Calculated properties

* MnFeNi [I4mm], ε<sub>biax</sub> = +0.75% in the (001) plane: DFT-PBEsol lattice parameter a 2.450 Å, c 10.26 Å, crystal density 9.137 g/cm3, mean NN distance 2.380 Å, shortest Ni nearest-neighbour distance 2.450 Å, maximum distance from Ni to its first-shell neighbors 2.483 Å
* Hf<sub>3</sub>Ti<sub>4</sub>N<sub>7</sub> [R-3m], at a pressure of 8 GPa: DFT-PBE lattice parameter a 3.073 Å, c 52.51 Å, crystal density 9.572 g/cm3, mean NN distance 2.163 Å, shortest Hf nearest-neighbour distance 2.205 Å, maximum distance from Hf to its first-shell neighbors 2.226 Å
* V<sub>6</sub>Fe<sub>4</sub>Al<sub>2</sub>B [Fd-3m]: DFT-PBE lattice parameter a 10.82 Å
* BiVSe<sub>4</sub> [P3m1]: PBE+D3(BJ) lattice parameter a 3.683 Å, c 11.88 Å, crystal density 6.848 g/cm3, mean NN distance 2.695 Å
* ordered HfSn<sub>0.25</sub>Ge<sub>0.25</sub>Si<sub>0.5</sub>O<sub>4</sub> [P-4m2], uniaxially strained by +0.8% along [001]: DFT-PBEsol lattice parameter a 6.627 Å, c 6.290 Å, crystal density 7.319 g/cm3, mean NN distance 1.798 Å, shortest O nearest-neighbour distance 1.644 Å, maximum distance from O to its first-shell neighbors 2.397 Å
* SiGa [P6<sub>3</sub>mc], at a pressure of 2 GPa: DFT-r2SCAN lattice parameter a 3.664 Å, crystal density 3.948 g/cm3, mean NN distance 2.350 Å, mean distance d<sub>avg</sub> of the 4 nearest atoms from the Ga site 2.407 Å
* LiCoRhF<sub>6</sub> [P4<sub>2</sub>nm]: PBE+U lattice parameter a 4.721 Å, c 9.405 Å
* CdHgTe2 [P3m1], -2% biaxial strain in the (0001) plane: DFT-PBEsol lattice parameter a 4.493 Å, c 7.637 Å, crystal density 7.066 g/cm3, mean NN distance 2.786 Å, shortest Hg nearest-neighbour distance 2.793 Å, maximum distance from Hg to its first-shell neighbors 2.804 Å
* SnSi<sub>3</sub>CGe<sub>3</sub> [Cm], ε<sub>biax</sub> = -0.75% in the (010) plane: DFT-PBEsol lattice parameter a 12.46 Å, lattice parameter b 3.804 Å, c 6.601 Å, crystal density 4.662 g/cm3, mean NN distance 2.191 Å, shortest Si nearest-neighbour distance 1.890 Å
* EuWC<sub>2</sub> [Pnma]: PBE+U lattice parameter a 5.820 Å, lattice parameter b 3.852 Å, c 10.51 Å
* Sn<sub>2</sub>GeTe<sub>3</sub> [P-3m1]: DFT-PBEsol lattice parameter a 4.323 Å, c 10.85 Å, crystal density 6.555 g/cm3, mean NN distance 3.056 Å, shortest Te nearest-neighbour distance 2.982 Å, maximum distance from Te to its first-shell neighbors 3.137 Å
* SnGe7Se5Te3 [Pm], +4.5% biaxial strain in the (001) plane: rev-vdW-DF2 lattice parameter a 9.219 Å, lattice parameter b 4.246 Å, c 12.18 Å, crystal density 5.295 g/cm3, mean NN distance 2.654 Å, shortest Se nearest-neighbour distance 2.556 Å
* ordered LiTa<sub>0.5</sub>Nb<sub>0.5</sub>S<sub>3</sub> [R3], ε<sub>biax</sub> = +2% in the (0001) plane: DFT-PBE lattice parameter a 6.441 Å, c 16.70 Å, crystal density 3.988 g/cm3, mean NN distance 2.384 Å, shortest Ta nearest-neighbour distance 2.335 Å, maximum distance from Ta to its first-shell neighbors 2.613 Å
* GaB<sub>4</sub>N<sub>3</sub>P<sub>2</sub> [R3m], ε<sub>biax</sub> = +2% in the (0001) plane: DFT-PBEsol lattice parameter a 3.020 Å, c 36.53 Å, crystal density 3.745 g/cm3, mean NN distance 1.678 Å, shortest Ga nearest-neighbour distance 1.900 Å, maximum distance from Ga to its first-shell neighbors 1.900 Å
* Ta<sub>3</sub>CN<sub>2</sub> [Pmm2], uniaxially strained by -2.4% along [100]: DFT-PBEsol lattice parameter a 2.844 Å, lattice parameter b 9.050 Å, c 5.280 Å, crystal density 14.25 g/cm3, mean NN distance 2.085 Å, shortest N nearest-neighbour distance 2.041 Å
* YTaO4 [P21], +1% biaxial strain in the (001) plane: DFT-PBEsol lattice parameter a 5.186 Å, lattice parameter b 5.232 Å, c 5.295 Å, crystal density 7.796 g/cm3, mean NN distance 2.040 Å, shortest Ta nearest-neighbour distance 1.971 Å [measured: unstrained YTaO4 (phase not stated): density = 7.5 g/cm³ (Nb-activated phosphor)]
* Ti4CoNiCu2 [P4mm], +1.2% biaxial strain in the (110) plane: DFT-PBE lattice parameter a 3.086 Å, c 11.93 Å, crystal density 6.376 g/cm3, mean NN distance 2.547 Å, shortest Ni nearest-neighbour distance 2.518 Å, maximum distance from Ni to its first-shell neighbors 3.086 Å
* ordered Pd<sub>2</sub>Ge<sub>0.5</sub>Si<sub>0.5</sub> [P-6m2], at a pressure of 2.5 GPa: DFT-PBEsol lattice parameter a 4.200 Å, c 5.535 Å, crystal density 10.34 g/cm3, mean NN distance 2.528 Å, mean distance between the Pd site and its first-shell neighbors 2.744 Å
* ordered W<sub>0.5</sub>Mo<sub>0.5</sub>Ge<sub>0.5</sub>Si<sub>1.5</sub> [Cm], uniaxially strained by +4.5% along [100]: DFT-PBEsol lattice parameter a 8.929 Å, lattice parameter b 3.197 Å, c 6.459 Å, crystal density 8.555 g/cm3, mean NN distance 2.602 Å, shortest Ge nearest-neighbour distance 2.647 Å
* ZrTiSi4 [Amm2], -0.5% uniaxial strain along [010]: DFT-PBE lattice parameter a 3.630 Å, lattice parameter b 3.606 Å, c 14.26 Å, crystal density 4.473 g/cm3, mean NN distance 2.541 Å, shortest Ti nearest-neighbour distance 2.617 Å
* TaNbO5 [Cm], -1.5% biaxial strain in the (001) plane: DFT-r2SCAN lattice parameter a 8.251 Å, lattice parameter b 6.707 Å, c 5.514 Å, crystal density 4.871 g/cm3, mean NN distance 1.852 Å, shortest Ta nearest-neighbour distance 1.825 Å
* PtZnSe<sub>2</sub> [C2/m]: DFT-PBE (remark: doubtful) lattice parameter a 7.530 Å
* Ta6Co16Ge7 [Fm-3m]: DFT-PBE lattice parameter a 11.36 Å [measured: a = 11.42 Å (Mg6Cu16Si7 type)]
* 2H-SiC, ε<sub>biax</sub> = +2% in the (0001) plane: DFT-PBEsol lattice parameter a 3.139 Å, c 5.031 Å, crystal density 3.102 g/cm3, mean NN distance 1.903 Å, shortest Si nearest-neighbour distance 1.903 Å, maximum distance from Si to its first-shell neighbors 1.913 Å [measured: unstrained SiC (α (2H), P63mc): density = 3.18 g/cm³ (single crystal, whiskers); unstrained SiC (α, wurtzite, P63mc): a = 3.081, c = 5.039 Å]
* ordered Hf<sub>0.5</sub>Ti<sub>0.5</sub>CuGe [I4mm], ε<sub>biax</sub> = +3.6% in the (110) plane: DFT-PBEsol lattice parameter a 3.729 Å, c 13.70 Å, crystal density 8.707 g/cm3, mean NN distance 2.587 Å, shortest Cu nearest-neighbour distance 2.556 Å, maximum distance from Cu to its first-shell neighbors 3.017 Å
* Ni<sub>2</sub>TeCS<sub>2</sub> [P2<sub>1</sub>], ε<sub>biax</sub> = -1% in the (001) plane: DFT-PBE lattice parameter a 5.296 Å, lattice parameter b 5.881 Å, c 6.076 Å, crystal density 5.650 g/cm3, mean NN distance 2.019 Å, shortest C nearest-neighbour distance 1.713 Å
* Si<sub>2</sub>CGe [P6<sub>3</sub>mc]: DFT-PBE lattice parameter a 3.481 Å, c 11.91 Å, crystal density 3.741 g/cm3, mean NN distance 2.056 Å
* AlYO<sub>3</sub> [P3m1], at a pressure of 10 GPa: DFT-PBEsol lattice parameter a 3.294 Å, c 5.741 Å, crystal density 5.045 g/cm3, mean NN distance 1.975 Å, mean distance d<sub>avg</sub> of the 7 nearest atoms from the Al site 2.178 Å [measured: AlYO3 (orthorhombic, Pnma): density = 5.35 g/cm³ (single crystal, undoped)]
* L11 PtPd [R-3m], -3% biaxial strain in the (0001) plane: DFT-PBEsol lattice parameter a 2.664 Å, c 13.97 Å, crystal density 17.49 g/cm3, mean NN distance 2.664 Å, shortest Pt nearest-neighbour distance 2.664 Å, maximum distance from Pt to its first-shell neighbors 2.791 Å
* ordered W<sub>0.25</sub>Mo<sub>0.75</sub>STe [P3m1]: rev-vdW-DF2 lattice parameter a 3.351 Å, c 26.59 Å, crystal density 7.130 g/cm3, mean NN distance 2.559 Å, shortest S nearest-neighbour distance 2.434 Å, maximum distance from S to its first-shell neighbors 2.456 Å
* ordered Hf<sub>0.25</sub>Zr<sub>0.75</sub>O<sub>2</sub> [Pmm2]: DFT-PBEsol lattice parameter a 3.579 Å, lattice parameter b 7.155 Å, c 5.165 Å, crystal density 7.285 g/cm3, mean NN distance 2.070 Å, shortest O nearest-neighbour distance 2.062 Å
* Mo3InSe3 [P63/m]: DFT-PBE lattice parameter a 9.080 Å, c 4.514 Å, crystal density 6.590 g/cm3, mean NN distance 2.740 Å, shortest Se nearest-neighbour distance 2.623 Å, maximum distance from Se to its first-shell neighbors 2.711 Å [measured: a = 8.835, c = 4.492 Å (Tl2Mo6Se6 type, single crystal, X-ray diffraction)]